Simulation summary

Task: estimate the PBEsol result for Zn2SbBr [I-42d, No. 122].
Answer: stiffness matrix element C33 53.10 GPa, stiffness matrix element C44 15.62 GPa and Hill-averaged Poisson ratio 0.343

Task: estimate the PBEsol+SOC result for FePdNi4 [F-43m, No. 216].
Answer: average DOS within approximately ±0.2 eV of the Fermi level 1.197 states/eV per atom, max. atomic spin moment ms 3.033 Bohr magnetons and largest absolute orbital contribution to an atom's magnetic moment 0.051 Bohr magnetons

Q: What does TASK give for Cs4RbCuO2Te [P4/mmm, No. 123]?
A: The calculated lowest direct band-gap energy E_dir is 2.474 eV.

Q: What does PET-OMat-S (machine-learned potential) give for ZrTaNb2Ge2 [P4mm, No. 99]?
A: The incompressibility is 162 GPa.

Task: estimate the r²SCAN result for ScPd2Sb [I4/mmm] (remark: doubtful).
Answer: ab-plane electron-phonon resistivity at 300 K 119.5 micro-ohm cm, phonon-limited electrical resistivity ρc at 300 K 86.77 micro-ohm cm, λe-ph 0.340 and electron MFP at 300 K 6.856 nm

Q: What does SCAN give for ScWN3 [P21/m] (on the lattice of YWN3)?
A: The calculated band gap is 1.6 eV.

Q: What does PBEsol give for MnCuAl [P4/nmm, No. 129]?
A: The incompressibility is 178 GPa.

Q: What does PBEsol give for BePb2SnTe4 [P2/m]?
A: The formation energy from the elements is -0.2 eV atom⁻¹.